DFT results

According to r2SCAN with a full core hole, an O atom (neighbours Ga at 1.94 Å (which has 5 O), Zn at 1.97 Å (4 O), Zn at 2.09 Å (4 O), In at 2.16 Å (5 O)) in InGaZnO4 in a low-density amorphous state at 5.24 g/cm³ (no defects, quench #1, broadening = 1 eV, energy calibrated to expt. ZnO peak) (remark: such values missed their lab check; a learned potential made the glass) has an onset of the O K-edge absorption (where the cross-section reaches 0.25 Mb) of 531.95 eV, a centroid of the O K-edge absorption (over 528 to 548 eV) of 538.84 eV, a peak energy of the O K-edge absorption (1st of 3 peaks) of 534.2 eV, a peak energy of the O K-edge absorption (2nd of 3 peaks) of 537.4 eV and a peak energy of the O K-edge absorption (3rd of 3 peaks) of 541.5 eV.